initially bare Cu(111), then modified (added O: 6.1 per nm²), recoil ejection of Cu from the surface, kick along the outward normal to the Cu atom, which has 9 Cu-Cu and 1 Cu-O bonds to the surface and lies 1.13 Å below the highest atom, 0.66 nm² cell at 0 K, one trajectory after a recoil of 7.139 eV by r2SCAN molecular dynamics → maximum restoring force F_max on Cu 2.09 eV/Å, Cu rise at F_max 3.68 angstrom, angle between the flight direction and the surface normal as the Cu comes clear 34 degrees, parallel kinetic energy E_∥ of Cu on clearing the surface 0.26 eV, E_kin of the slab at the instant the ejected Cu clears the surface 0.51 eV, maximum displacement magnitude among slab atoms when the Cu recoil has just cleared the surface 0.81 angstrom